[r2SCAN] MgHf2Zr in P4mm, (110) surface, 6.6 Å film: mean nearest-neighbour distance = 3.047 angstrom, vertical distance between the film's topmost and bottommost nuclei = 4.399 angstrom, minimum nearest-neighbour distance = 2.990 angstrom
[r2SCAN] Ga5PAs3Sb(11-20) in #160, film 8.1 angstroms in thickness: mean nearest-neighbour distance = 2.427 angstrom, vertical distance between the film's topmost and bottommost nuclei = 7.249 angstrom, minimum nearest-neighbour distance = 2.318 angstrom
[r2SCAN] body-centered cubic Au(3 1 1), film 3.4 angstroms in thickness: mean nearest-neighbour distance = 2.659 angstrom, vertical distance between the film's topmost and bottommost nuclei = 3.045 angstrom, minimum nearest-neighbour distance = 2.616 angstrom
[r2SCAN] BaLa2Co(11-20) in #164, film 4.1 angstroms in thickness: mean nearest-neighbour distance = 2.855 angstrom, vertical distance between the film's topmost and bottommost nuclei = 2.895 angstrom, minimum nearest-neighbour distance = 2.411 angstrom